DFT results

At the r2SCAN level, hexagonal V₃NbTa₂N₆ in P6̄, #174 shows a lattice parameter a of 5.068 Å, a unit-cell parameter c of 5.661 Å, a density of 9.120 g/cc, a ⟨dNN⟩ of 1.981 Å, a minimum first-shell coordination distance d_min of Ta of 2.126 Å and a longest Ta–neighbour distance in the first coordination sphere of 2.136 Å.

According to PBEsol, tetragonal GeMgSeTe in P4/mmm, #123 has a volume per atom of 23.3 Å^3/atom.

At the WC level, rhombohedral In₂SeS in R3m, #160 ([11̄00], [0001] shear strain component = +1.12%) shows a calculated direct gap Eg,dir of 0.361 eV.

At the PET-MAD-S 1.6 (machine-learned potential) level, CSi5 in P3m1 shows a C44 of 60.76 GPa, a Poisson's ratio (Voigt–Reuss–Hill average) of 0.251, an empirical-model Hv of 9.521 GPa, a vL (polycrystal) of 8.653 km s⁻¹, a shear sound speed (polycrystalline) of 4.990 km s⁻¹ and a Debye temperature from elastic constants of 645.9 K.